Computed values

## BaSnO2 (barium tin oxide) in R3m, no. 160
SCAN results
calculated E_gap: 2.01 eV

## Al5AsP4 in R3m, no. 160
PBE results
CBM effective mass: 0.33 m0

## CaLiNbO6Pb in F-43m, no. 216
MACE-MPA-0 (machine-learned potential) results
atomic volume: 14.1 A^3/atom

## Cd2Hg2S3Se in P3m1, no. 156, constrained to the Hg2Zn2S3Se lattice
PBEsol results
mean nearest-neighbor separation: 2.445 Å
average of the 4 shortest interatomic distances from the Cd site: 2.449 Å

## HfVO4 (hafnium vanadium oxide) in Cmmm, no. 65, ε_biax = +3% in the (001) plane, all other strains zero
PBEsol results
DOS near E_F (about ±0.2 eV): 0.645 states/eV per atom
spin polarization near E_F: 100 %
largest atomic spin magnetic moment: 1.045 μ_B
mean in-plane normal stress in the tension-positive convention: 12.05 GPa

## S3Sb4Se3 in Pmn2_1, no. 31, (010) plane strained biaxially by -2.4%
PBE+D3(BJ) results
remark: doubtful: the k-points may have missed a band edge, or a crossing of bands
CBM effective mass: 0.38 m0

## wurtzite zinc monoselenide, (0001) plane strained biaxially by -1%
PBE results
remark: doubtful
average high-frequency dielectric constant: 7.175
directionally averaged long-wavelength refractive index: 2.679
measured: unstrained ZnSe (phase not stated): electronic permittivity 5.9 (optical dielectric constant); unstrained ZnSe (zincblende, F-43m): refractive index 2.66 (wavelength within 546-633 nm)

## Bi in C2/m
PBE results
DOS near E_F (about ±0.4 eV): 0.576 states/eV per atom
E − E(Pm-3m): -4.53 meV/atom

## HSi in P-3m1, no. 164, (0001) plane strained biaxially by -2%
r2SCAN+D3(BJ) results
lowest zone-centre optic mode frequency (negative when imaginary): 413.0 1/cm

## intermetallic ScHf2Nb in Pmm2, no. 25
SevenNet-0 (machine-learned potential) results
remark: doubtful: it relaxed to a cell whose proportions differ from the given one's by over 8%
ΔH_f: 0.09 eV per atom

## I3NiO9 in P3, no. 143
PBE+U results
lattice parameter a: 9.228 Å
unit-cell parameter c: 5.320 Å

## Cd2SSe in P-6m2, no. 187, (0001) plane strained biaxially by -1.2%
WC results
calculated E_gap: 0.00 eV

## intermetallic YNi2Al3 in P6/mmm, no. 191
MS2 results
DOS near E_F (about ±0.4 eV): 0.471 states/eV per atom

## intermetallic CoRu in P3m1, no. 156
PBE results
remark: doubtful
atomic volume: 12.5 A^3/atom

## YSc3InN5 (yttrium scandium indium nitride) in R3m, no. 160
MACE-MPA-0+D3(BJ) (machine-learned potential) results
polycrystalline shear modulus in the Voigt-Reuss-Hill approximation: 125.2 GPa
Hill Young's modulus E_H: 307.0 GPa
single-crystal elastic constant C11: 379.1 GPa
single-crystal elastic constant C12: 108.6 GPa
single-crystal elastic constant C13: 95.81 GPa
single-crystal elastic constant C33: 330.1 GPa

## Mg4SSeTe2 in Pm
GLLB-SC results
CBM effective mass: 0.27 m0

## YAlO3 (yttrium monoaluminate) in Imma, no. 74
MACE-MPA-0 (machine-learned potential) results
Debye temperature from elastic wave velocities: 603.5 K

## CaFNSr in R3m, no. 160, (0001) plane strained biaxially by -0.5%
PBEsol results
total energy per atom referenced to zero strain: 0.522 meV/atom
mean in-plane normal stress in the tension-positive convention: -0.786 GPa

## GaAlN2 (gallium aluminum nitride) in P3m1, no. 156, +0.5% uniaxial strain parallel to [1-100]
PBEsol results
total energy per atom referenced to zero strain: 0.240 meV/atom
uniaxial tensile stress (negative in compression): 1.518 GPa

## Cs2SnI6 in Fm-3m, -1% uniaxial strain along [001]
PBEsol results
calculated E_gap: 0.00 eV

## ScAlN2 (scandium aluminum nitride) in R-3m, no. 166
B3LYP results
calculated E_gap: 2.39 eV

## Sr2AlTaO6 in P4/mmm, -0.5% uniaxial strain along [100]
GLLB-SC results
calculated smallest direct gap: 3.437 eV

## Sb4S3Te3 in C2/m
r2SCAN+rVV10 results
atomic volume: 29.3 A^3/atom

## Cs2AuInCl6 (cesium gold indium chloride) in Pmn2_1, no. 31, at p = 4 GPa
HSE06@PBE results
calculated smallest direct gap: 2.180 eV